Simulation summary

crystal & case & method & remark & transition-state energy relative to the adsorbed state [eV] & energy of the transition state above the separated reactants [eV] & E_a,rev (from adsorbed products) [eV] & overall energy barrier including desorption (largest rise from any state to a later one) [eV] \\
\hline
α-cristobalite SiO2(101) with 4.9 single Si-OH groups per nm² & reaction O-H* + SiCl4 → O-SiCl3* + HCl (first ligand exchange), lateral cell area of 1.63 nm² & ωB97M-V//r²SCAN+rVV10 & r2SCAN+rVV10 missed its lab check on barriers & 0.92 & 0.47 & 1.41 & 0.92 \\